First-principles data

At the hybrid DFT (HSE06) level, a Ge vacancy near the SiO₂/strained Si₀.₅Ge₀.₅(001) interface (in-plane lattice parameter of Si) (depth in Si₀.₅Ge₀.₅ = 3.3 Å relative to interface 2, first-shell neighbours 2×Ge, 2×Si) (remark: one site in one model; one charge is only metastable; not converged with the cell's size; this method missed its lab check) shows a vertical transition level relative to the valence band maximum of Si₀.₅Ge₀.₅, q = +1 → 0 of -0.03 eV, a lattice relaxation energy following the vertical +1 → 0 transition of 0.11 eV and a 1D configuration coordinate offset ΔQ, charge states +1/0 of 10.5 amu^½ Å.